β-Ga2O3 film (C2/m phase, (001) orientation, free-standing, 6 cation layers), 1 H2O adsorbed per side per 37 Å², (2×1) surface unit cell, indices of the 12.2 × 3.0 × 5.8 Å bulk cell / LDA on r2SCAN+rVV10 geometries (remark: not checked against measurements) / energy relative to the bulk β (C2/m) phase and free H2O at 0 K: 99.3 meV per cation